Computed values

formula & symmetry & case & functional & calculated bandgap [eV] \\
\hline
Pb$_3$SnSe$_3$Te(1 1 0) & P4mm, #99 & t$_{film}$ = 15.7 Å & HSE & 0.5 \\
Ga$_2$PAs & - & (010) surface slab, thickness ≈ 14 Å, indexed as {11-20} in the underlying hexagonal cell, Sb substituted for the outermost As & HSE & 1.2 \\
TiAu$_2$Al(1 1 0) & P4/mmm, #123 & t$_{film}$ = 8.6 Å & PBEsol+DMFT & 0.0 \\
Pd$_2$CuIn$_4$(10$\bar{1}$1) & R$\bar{3}$m, #166 & t$_{film}$ = 7.3 Å & HSE & 0.0 \\
Sr5Nb2V2O15 & P3m1 & - & r²SCANh & 2.7 \\
LiFePb2O6 & - & (010) film, about 8 Å thick (on the ordered crystal's own axes), with Sn for the outermost Pb & LDA & 0.0 \\
Cs$_5$AuAsP & R3m, #160 & - & r²SCAN & 1.0 \\
CdGa$_4$P$_4$S & Cm, #8 & - & LDA & 1.3 \\